With r2SCAN+D3(BJ), we obtain for triclinic C<sub>12</sub>H<sub>11</sub>Cl<sub>3</sub>CoN<sub>6</sub> in P-1, triclinic (pressurized to 2 GPa) a relative volume variation of -10.43 %.

Calculations on monoclinic ordered PbSnMg<sub>0.5</sub>Cd<sub>0.5</sub>Te<sub>3</sub> in C2, monoclinic with r2SCAN meta-GGA yield an avg. NN distance at the Te site (6 neighbors) of 3.166 angstrom.

With r2SCAN meta-GGA, we obtain for Lu2SnO in P4/nmm (+3% uniaxial strain along [110]) an average transverse strain of -0.440 %.

Calculations on tetragonal BiZnSrF in P4/nmm, tetragonal ((001) biaxial strain, ε = +1%) with Hartree-Fock yield a mean atomic volume of 25.5 Å³ per atom.

Calculations on cubic Fe<sub>3</sub>Cr in Pm-3n, cubic with MS-B86bl (remark: doubtful) yield an electronic DOS in a window of about ±0.2 eV centered on the Fermi energy of 0.608 states/eV per atom, a spin polarization near the Fermi level of -25.17 % and a largest atomic spin magnetic moment of 2.563 Bohr magnetons.

With MACE-MPA-0 (machine-learned potential), we obtain for orthorhombic MoVTa<sub>4</sub> in Amm2, orthorhombic a lowest ω<sub>opt</sub>(Γ) (< 0 if imaginary) of 96.57 cm-1.

With r2SCAN meta-GGA, we obtain for GaSeO in P1 a Poisson's ratio from the Hill-averaged bulk and shear moduli of 0.336, a longitudinal wave speed c<sub>L</sub> in a polycrystal of 4.281 km s⁻¹, a transverse sound velocity v<sub>t</sub> of the polycrystalline aggregate of 2.128 km s⁻¹ and a Debye temperature derived from elastic moduli of 277.8 K.

Calculations on monoclinic Pt<sub>3</sub>TaSe<sub>8</sub> in C2/m, monoclinic (+0.8% [001] uniaxial strain) with r2SCAN+D3(BJ) yield a longest Ta bond length in the first coordination shell of 2.607 angstrom and an average transverse strain of -0.345 %.